DFT results

Q: What does transition-state theory on r2SCAN+rVV10 give for the reaction [C2H3O2]* + Hf(NO3)4 → NO3* + [C2H3O2]Hf(NO3)3* at a full inhibitor layer of acetic acid (bound by AcOH → C2H3O2* + ½ H2; 7.6 per nm²) on bare Ru(0001) (1.57 nm² cell, gas at 10 Pa) (remark: not checked against measurements; an inhibitor lifts off the surface, over an unknown barrier; an unconfirmed saddle; the adsorbed precursor is ionized, so this holds only at about one per cell; with estimated vibrations)?
A: The log10 of the prefactor of the reaction from the adsorbed state in s⁻¹ at 250 °C is 12.0 and the log10[k(250 °C)/s⁻¹] for the adsorbed precursor state reacting is 6.0.

Q: What does transition-state theory on r2SCAN+rVV10 give for the reaction O-[C3H9Si]* + WCl5 → O-WCl4* + [C3H9Si]Cl at a full inhibitor layer of (dimethylamino)trimethylsilane (bound by SiMe3(NMe2) + H* → SiC3H9* + C2H7N; 2.7 per nm²), less one molecule per cell, on amorphous Al2O3 with 7.2×10¹⁴ OH/cm² (1.11 nm² cell, gas at 10 Pa) (remark: not checked against measurements; one patch of a glass that a learned potential made; the slab has a lower form; with estimated vibrations)?
A: The log10 of the prefactor of the reaction from the adsorbed state in s⁻¹ at 400 °C is 13.2 and the log10[k(400 °C)/s⁻¹] for the adsorbed precursor state reacting is 0.7.

Task: estimate the transition-state theory on r2SCAN+rVV10 result for the reaction Mo(CO)6 → Mo(CO)5* + CO* at a full inhibitor layer of methanesulfonic acid (bound by MeSO3H → CH3SO3* + ½ H2; 6.1 per nm²) on bare W(110) slab (1.48 nm² cell, gas at 10 Pa) (remark: not checked against measurements; from a constrained structure, not a true saddle; with estimated vibrations).
Answer: log10 of the prefactor of the reaction from the adsorbed state in s⁻¹ at 250 °C 10.0 and log10[k(250 °C)/s⁻¹] for the adsorbed precursor state reacting -62.7

Task: estimate the transition-state theory on r2SCAN+rVV10 result for the reaction O-[C3H9Si]* + Ru(EtCp)2 → O-Ru(EtCp)* + [C3H9Si]EtCp (Ru(EtCp)2 = bis(ethylcyclopentadienyl)ruthenium) at a full inhibitor layer of hexamethyldisilazane (bound by SiMe3(NHSiMe3) + H* → SiC3H9* + SiC3H11N; 2.8 per nm²), less one molecule per cell, on amorphous SiO2 with 4.1×10¹⁴ OH/cm² (1.45 nm² cell, gas at 10 Pa) (remark: not checked against measurements; a higher saddle may lie on the way; from a constrained structure, not a true saddle; one patch of a glass that a learned potential made; the slab has a lower form; with estimated vibrations).
Answer: log10 of the prefactor of the reaction from the adsorbed state in s⁻¹ at 250 °C 11.1 and log10[k(250 °C)/s⁻¹] for the adsorbed precursor state reacting -25.3

Q: What does transition-state theory on r2SCAN+rVV10 give for the reaction [C6H5N]H* + Mo(NMe2)4 → [C6H5N]Mo(NMe2)3* + HNMe2 (Mo(NMe2)4 = tetrakis(dimethylamido)molybdenum) at a full inhibitor layer of aniline (bound by aniline → C6H6N* + ½ H2; 4.5 per nm²), less one molecule per cell, on TiN(100) (clean surface) (1.78 nm² cell, gas at 10 Pa) (remark: not checked against measurements; with estimated vibrations)?
A: The log10 of the prefactor of the reaction from the adsorbed state in s⁻¹ at 250 °C is 8.0 and the log10[k(250 °C)/s⁻¹] for the adsorbed precursor state reacting is -10.1.

Task: estimate the transition-state theory on r2SCAN+rVV10 result for the reaction MoCl5 → MoCl4* + Cl* at a full inhibitor layer of methanethiol (bound by MeSH → CH3S* + ½ H2; 7.8 per nm²) on bare Mo(110) slab (1.54 nm² cell, gas at 10 Pa) (remark: not checked against measurements; an unconfirmed saddle; each molecule is taken to wait as the bound ion; the adsorbed precursor is ionized, so this holds only at about one per cell; with estimated vibrations).
Answer: log10 of the prefactor of the reaction from the adsorbed state in s⁻¹ at 400 °C 12.0 and log10[k(400 °C)/s⁻¹] for the adsorbed precursor state reacting 1.9

Q: What does transition-state theory on r2SCAN+rVV10 give for the reaction O-H* + MoCp2H2 → O-MoH2(C5H5)* + CpH (MoCp2H2 = bis(cyclopentadienyl)dihydridomolybdenum) on OH- and NH-terminated β-Si3N4(0001) (6.0 OH/nm², 6.0 NH/nm²) (1.50 nm² cell, gas at 10 Pa) (remark: this method missed its lab check on sticking probabilities; the slab has a lower form)?
A: The log10 of the prefactor of the reaction from the adsorbed state in s⁻¹ at 250 °C is 12.1 and the log10[k(250 °C)/s⁻¹] for the adsorbed precursor state reacting is -3.2.

Q: What does transition-state theory on r2SCAN+rVV10 give for the reaction O-H* + Hf(NMe2)4 → O-Hf(NMe2)3* + HNMe2 (Hf(NMe2)4 = tetrakis(dimethylamido)hafnium) at a full inhibitor layer of 3-hexyne (bound by hexyne + H* → C6H11*; 2.5 per nm²) on amorphous HfO2 with 6.7×10¹⁴ OH/cm² (1.19 nm² cell, gas at 10 Pa) (remark: not checked against measurements; a surface atom is drawn up, over an unknown barrier; an unconfirmed saddle; one patch of a glass that a learned potential made; the top may be a constrained point on the way into the layer; with estimated vibrations)?
A: The log10 of the prefactor of the reaction from the adsorbed state in s⁻¹ at 250 °C is 9.8 and the log10[k(250 °C)/s⁻¹] for the adsorbed precursor state reacting is -5.0.

Task: estimate the transition-state theory on r2SCAN+rVV10 result for the reaction [C5H4N]* + Hf(NEtMe)4 → NEtMe* + [C5H4N]Hf(NEtMe)3* (Hf(NEtMe)4 = tetrakis(ethylmethylamido)hafnium) at a full inhibitor layer of pyridine (bound by pyridine → C5H4N* + ½ H2; 4.7 per nm²) on bare Cu(111) (1.48 nm² cell, gas at 10 Pa) (remark: not checked against measurements; a surface atom is drawn up, over an unknown barrier; from a constrained structure, not a true saddle; with estimated vibrations).
Answer: log10 of the prefactor of the reaction from the adsorbed state in s⁻¹ at 250 °C 12.4 and log10[k(250 °C)/s⁻¹] for the adsorbed precursor state reacting -24.6